DFT results

trigonal Se (space group P3221), +0.8% biaxial strain in the (10-10) plane
functional: HSE06
calculated energy band gap: 1.0 eV
expt.: unstrained Se (hexagonal, P3121): band gap = 1.77 eV

CrSr3N3 (space group P6_3/m), +1% [0001] uniaxial strain
functional: SevenNet-l3i5 (machine-learned potential)
strain energy per atom: 0.124 meV per atom
axial stress under uniaxial loading (tensile positive): 0.166 GPa

GaLuO3 (space group P6_3/mmc)
functional: mBJ
calculated minimum direct energy gap: 4.917 eV

Li2Mn3SbO8 (space group C2/m)
functional: PBE
ρ_calc: 4.539 g/cm³
mean nearest-neighbour distance: 1.938 Å
cell length a: 10.07 Å
unit cell dimension b: 6.116 Å
length of lattice vector c: 6.226 Å
lattice angle β of the conventional cell: 125.2 degrees

ordered GaP0.25Sb0.75 (space group P-43m)
functional: PBEsol
cell length a: 5.942 Å
ρ_calc: 5.345 g/cm³
mean nearest-neighbour distance: 2.502 Å

indium(II) selenide, 2D form
functional: PBE+D2
VBM depth below vacuum: 6.1 eV

AlCuPt (space group Fmmm)
functional: PBE
ρ_calc: 9.828 g/cm³
mean nearest-neighbour distance: 2.490 Å
cell length a: 5.458 Å
unit cell dimension b: 7.844 Å
length of lattice vector c: 9.017 Å
average Pt-site bond length (9 nearest neighbors): 2.729 Å

Al2YLaO6 (space group R32), -3% strain along [0001], no Poisson relaxation
functional: LDA
calculated energy band gap: 4.4 eV